Calculated properties

[r2SCAN+rVV10] pristine TiN(100), reaction RuCp2 → C10H9Ru* + H* (by C-H scission, on the surface's metal atoms; RuCp2 = bis(cyclopentadienyl)ruthenium) at a full inhibitor layer of butanethiol (bound by BuSH → C4H9S* + ½ H2; 5.6 per nm²), 1.78 nm² supercell (remark: not checked against measurements; from a constrained structure, not a true saddle; the inhibitors move aside, over an unknown barrier; the reference layer relaxed to a lower form): transition-state level, with the zero of energy at the separated reactants = 5.53 eV, activation barrier relative to the adsorbed state = 5.99 eV, inhibitor-induced shift in transition-state energy (inhibited minus uninhibited surface, each at its best site) = 4.79 eV
[r2SCAN+rVV10] amorphous HfO2 with 6.7 OH per 100 Å² of surface, reaction [C4H10N]* + HfCl4 → Cl* + [C4H10N]HfCl3 at a full inhibitor layer of butylamine (bound by BuNH2 + OH* → C4H10N* + H2O; 4.2 per nm²), less one molecule per cell,, 1.19 nm² supercell (remark: not checked against measurements; from a constrained structure, not a true saddle; one patch of a glass that a learned potential made; the constraint may raise the top; the products lie above the transition state): transition-state level, with the zero of energy at the separated reactants = -0.99 eV